{"formula": "RaPbSe2", "sg": "R-3m", "xc": "r2SCAN", "volume [Å³/atom]": 34.6}
{"formula": "Fe7Co", "sg": "R-3m", "xc": "PBEsol", "volume [Å³/atom]": 10.9}
{"formula": "RuRh3Al4", "sg": "P4/mmm", "xc": "PET-OMAD-S (machine-learned potential)", "shear modulus (Hill average) [GPa]": 107.8, "Young's modulus (Hill average) [GPa]": 272.6, "elastic constant C11 [GPa]": 324.6, "elastic constant C12 [GPa]": 130.9, "elastic constant C13 [GPa]": 124.8, "elastic constant C33 [GPa]": 329.9}
{"formula": "Sn4GeSi3", "sg": "Pmm2", "xc": "r2SCAN", "lattice constant a [Å]": 4.244, "lattice constant b [Å]": 4.280, "lattice constant c [Å]": 12.11, "density [g/cm³]": 4.770, "mean distance to the nearest neighbour [Å]": 2.572}